Calculated properties

Q: What does r2SCAN give for AgIn2La3Se8 (I-42d)?
A: The calculated band gap is 2.17 eV.

Task: estimate the r2SCAN+rVV10 result for CrFeH2O4 (R3m).
Answer: magnetization M 0.00 Bohr magnetons per atom